DFT results

When triclinic VBr3 (P-1) is calculated with r2SCAN+U+rVV10, the average spin moment m_s per V site including the moments it induces is 2 μB.

We ran r²SCAN on trigonal Fr3RbHg2F9 (P-3m1) and found that its average spin moment m_s per Hg site including the moments it induces is 0.35 μB.

We ran r2SCAN+U+rVV10 on Na4AgVCl8 (Cmmm) and found that its average spin moment m_s per V site including the moments it induces is 2 μB.

When tetragonal Hg2PdF6 (P42/mnm) is calculated with r²SCAN, the average spin moment m_s per Pd site including the moments it induces is 2 μB.

When TiV2O4 (Fd-3m) is calculated with r²SCAN, the average spin moment m_s per V site including the moments it induces is 2.72 μB.

We ran r²SCAN on V3Cr2Pd (P4/mmm) and found that its average spin moment m_s per Cr site including the moments it induces is 1.76 μB.

When rhombohedral Ag6NiCl12 (R-3) is calculated with r²SCAN, the average spin moment m_s per Ni site including the moments it induces is 1.52 μB.

We ran r²SCAN on tetragonal Rb2BaAcF8 (I-4m2) and found that its average spin moment m_s per F site including the moments it induces is 0.13 μB.

We ran r²SCAN on cubic Ni2InO4 (Fd-3m) and found that its average spin moment m_s per Ni site including the moments it induces is 1.49 μB.

When monoclinic BaPdO(AsO4) (C2/c) is calculated with r²SCAN (remark: Some of its fitted couplings may be false, so none of these values can be relied on), the average spin moment m_s per Pd site including the moments it induces is 0.20 μB.

We ran r²SCAN on rhombohedral MnIO2 (R-3m) and found that its average spin moment m_s per Mn site including the moments it induces is 4.46 μB.

When monoclinic Ag3MoI2Cl6 (C2/m) is calculated with r²SCAN, the average spin moment m_s per Mo site including the moments it induces is 1 μB.

We ran r²SCAN on trigonal Ba3Fe2WO9 (P-3m1) and found that its average spin moment m_s per Fe site including the moments it induces is 4.72 μB.

When SrMg14NiO16 (P4/mmm) is calculated with r²SCAN, the average spin moment m_s per Ni site including the moments it induces is 1.94 μB.

When cubic Ba2PdInO6 (Fm-3m) is calculated with r²SCAN, the average spin moment m_s per Pd site including the moments it induces is 1 μB.

We ran r2SCAN+rVV10 on orthorhombic InCrSe3 (Pnma) and found that its average spin moment m_s per Cr site including the moments it induces is 3 μB.

We ran r2SCAN+U+rVV10 on trigonal RbTlMnBr6 (P-31c) and found that its average spin moment m_s per Mn site including the moments it induces is 3 μB.

We ran r²SCAN on Ba4RhO6 (I4/mmm) and found that its average spin moment m_s per Rh site including the moments it induces is 1.1 μB.

We ran r2SCAN+U on monoclinic CrV5O12 (C2) and found that its average spin moment m_s per Cr site including the moments it induces is 3 μB.

When monoclinic K2Tl3OsO6 (C2/m) is calculated with r²SCAN, the average spin moment m_s per Os site including the moments it induces is 0.99 μB.

We ran r²SCAN on CaIrO3 (P6322) and found that its average spin moment m_s per Ir site including the moments it induces is 0.43 μB.

When cubic Ba2ZnRuO6 (Fm-3m) is calculated with r²SCAN, the average spin moment m_s per Ru site including the moments it induces is 1.98 μB.

When triclinic La4CuZnRh2O12 (P-1) is calculated with r2SCAN+U, the average spin moment m_s per Cu site including the moments it induces is 1 μB.

When triclinic MnCrO3 (P-1) is calculated with r²SCAN, the average spin moment m_s per Mn site including the moments it induces is 3.9 μB and the average spin moment m_s per Cr site including the moments it induces is 2.83 μB.

When MgV(CO3)2 (R-3) is calculated with r2SCAN+U, the average spin moment m_s per V site including the moments it induces is 3 μB.

When trigonal TlGdMo2O8 (P-3m1) is calculated with r²SCAN, the average spin moment m_s per Gd site including the moments it induces is 7 μB.

We ran r²SCAN on tetragonal ZnRuTaO6 (P42nm) and found that its average spin moment m_s per Ru site including the moments it induces is 2.88 μB.

When Nb2MnPd (P4/mmm) is calculated with r²SCAN, the average spin moment m_s per Mn site including the moments it induces is 3.23 μB.

When cubic GdAg6O8Cl (Fm-3m) is calculated with r²SCAN, the average spin moment m_s per Gd site including the moments it induces is 6.42 μB.

When rhombohedral Ra2YWO6 (R-3m) is calculated with r2SCAN+U, the average spin moment m_s per W site including the moments it induces is 1 μB.

We ran r²SCAN on monoclinic AgMg3(CO3)4 (C2) and found that its average spin moment m_s per Ag site including the moments it induces is 1 μB.

We ran r2SCAN+U on Mg2MnHfO6 (R3) and found that its average spin moment m_s per Mn site including the moments it induces is 3 μB.